DFT results

indium telluride (In7Te10) in R32, Ni_In center (site 1 of 3), 1 in every 14 substituted by HSE06 (remark: doubtful: it includes the strain energy of another functional's geometry) -> energy of substitution 1.54 eV
SrSe2 in C2/c, P substituting for Se, 1 in 16 by r²SCAN+rVV10 -> M_tot per cell 1 Bohr magnetons, largest single-site spin moment (m_max) 0.308 Bohr magnetons
intermetallic MgYAuCu, slab model of the (110) surface, roughly 7 Å in thickness, outermost Au sites occupied by Li by HISS+SOC -> work function Φ 3.16 eV
strontium ruthenium oxide (Sr2Ru3O8) in C2/m, (110) slab, film thickness 10.8 Å by r²SCAN -> largest single-site spin moment (m_max) 1.276 Bohr magnetons
caesium hexachloroniobate(V) in R-3m, Ti_Nb center, 1 in every 4 substituted by r²SCAN+rVV10 -> M_tot per cell 1 Bohr magnetons, largest single-site spin moment (m_max) 0.118 Bohr magnetons
intermetallic Pt2PdNi4(11-20) in R3m, film thickness 6.6 Å by PBEsol -> specific surface energy 2.23 J/m2
intermetallic CoPd(11-20) in P-6m2, film thickness 5.3 Å by r²SCAN -> specific surface energy 1.85 J/m2
VCu5Al2 in Pmmm by r²SCAN -> average DOS within approximately ±0.4 eV of the Fermi level 0.284 states/eV per atom, largest single-site spin moment (m_max) 1.982 Bohr magnetons
iridium rhodium germanide (IrRhGe4) in I41/amd, (110) slab, film thickness 8.3 Å by r²SCAN -> work function Φ 4.73 eV
Al5GaSe6 in Cm by rev-vdW-DF2 -> E_form -0.71 eV/atom
Sc2In3 in P4/m by PBEsol -> average DOS within approximately ±0.2 eV of the Fermi level 0.717 states/eV per atom, Hill shear modulus 42.48 GPa, modulus of elasticity (Hill average) 106.2 GPa, C11 118.8 GPa, C12 41.40 GPa, C13 51.87 GPa
intermetallic NbWMo2 in P4/mmm, H_i[0] center, calculated in a cell of 32 atoms by r²SCAN -> average DOS within approximately ±0.4 eV of the Fermi level 0.451 states/eV per atom
intermetallic MoCo2Ni(100) in I-4m2, film thickness 3.5 Å by PBEsol -> specific surface energy 3.04 J/m2
Ni4Ag3In3 in P-3m1, Ga substituting for In (11-fold site), 1 in 9 by r²SCAN+SOC -> average DOS within approximately ±0.4 eV of the Fermi level 0.549 states/eV per atom
cesium gold hydride (CsAuH3) in I4/mmm, (100) slab, film thickness 9.3 Å by HSE06 -> calculated direct band gap 4.146 eV
intermetallic Mg3Zn2Sn(110) in P4/mmm, film thickness 7.0 Å by LDA (remark: doubtful: it includes the strain energy of another functional's geometry) -> specific surface energy 0.72 J/m2
calcium cadmium oxide (Ca2CdO3) in P-3m1, (10-10) slab, film thickness 5.9 Å by LDA -> E_vac − E_CBM 3.19 eV
intermetallic TiTa2W8, slab model of the (001) surface, thickness t ≈ 14 Å (ordered-cell indices) by v2-sregTM -> work function Φ 4.07 eV
HfTiNi2SiGe in Cm by HSE06 -> E_mix (ref. HfTiNi2Si2 and HfTiNi2Ge2, both R3m) -0.250 meV atom⁻¹
tantalum niobium phosphide (Ta2NbP3) in R32, (10-10) slab, film thickness 9.9 Å by r²SCAN (remark: doubtful: the average over energy may be far from the value at the Fermi level itself, and can even change the other way) -> average DOS within approximately ±0.2 eV of the Fermi level 0.452 states/eV per atom
Sr2Pd4Ge3Si in P-4m2, Au_Pd center (site 3 of 3), 1 in every 16 substituted by HSE06 -> average DOS within approximately ±0.4 eV of the Fermi level 0.393 states/eV per atom
Ca2Cu4SiGe(10-10) in P-3m1, film thickness 7.1 Å by r²SCAN (remark: doubtful) -> work function Φ 3.33 eV
Bi6Se2S4Te3 in Cm by rev-vdW-DF2 -> E_form -0.37 eV/atom
intermetallic MgVRu2 in P4/mmm, Mg_V[0] center, calculated in a cell of 32 atoms by r²SCAN -> average DOS within approximately ±0.4 eV of the Fermi level 0.771 states/eV per atom
tantalum niobium molybdenum selenide (Ta2NbMoSe8) in P-6m2, Mo_Ta[0] center, 36-atom host supercell, chemical potentials taken from the elemental phases by HSE06 (remark: doubtful: it includes the strain energy of another functional's geometry) -> defect formation enthalpy ΔH_f 0.69 eV
H2PbAlO2F3 in P-1, N substituting for O (3-fold site), 1 in 8 by r²SCAN (remark: doubtful: the result may have an error that comes from the set-up or the analysis) -> largest single-site spin moment (m_max) 0.274 Bohr magnetons
LaRuSbO6 in P312, (11-20) surface, 5.3 Å film by PBEsol (remark: doubtful) -> specific surface energy 0.88 J/m2
yttrium copper phosphide (YCu4P2) in P42/mnm, (001) slab, film thickness 5.6 Å by r²SCAN -> mean distance to the closest neighbouring atom 2.379 Å, vertical distance between the film's topmost and bottommost nuclei 4.046 Å, minimum distance between any two atoms 2.298 Å
intermetallic ScRhIn5 in P4/mmm by rMS-RPBEl -> average DOS within approximately ±0.4 eV of the Fermi level 0.341 states/eV per atom
W2S3Te in P2/m, 2D form, 3-layer by r²SCAN+D3(BJ)-ATM+SOC (remark: doubtful) -> E_vac − E_CBM 3.50 eV
Ti5Mn4Cu in P4/mmm, (110) surface, 8.4 Å film by r²SCAN (remark: doubtful) -> average DOS within approximately ±0.2 eV of the Fermi level 0.837 states/eV per atom, spin polarization around the Fermi energy -42.96 %, largest single-site spin moment (m_max) 3.414 Bohr magnetons
In2PAs in Pmc21, (010) surface, 7.3 Å film by r²SCAN -> specific surface energy 0.51 J/m2